{"formula": "α-cristobalite SiO2(101) with 4.9 single silanols per nm²", "case": "band of the antisymmetric Si-Cl stretch of Cl bonded to Si (mixed with the skeletal bend at Si bonded to three Cl and O; 3 modes per cell) at the reacting site after the step Hf-O-H* + SiCl4 → Hf-O-SiCl3* + HCl (earlier: HfCl4 binds at O-H and loses Cl as HCl, then H2O replaces the grafted group's Cl with OH, releasing HCl (three times)), 1.6 nm² cell", "xc": "PBEsol", "remark": "another conformer than in r2SCAN+rVV10; the product may have lower forms", "average length of the stretching bonds [Å]": 2.034}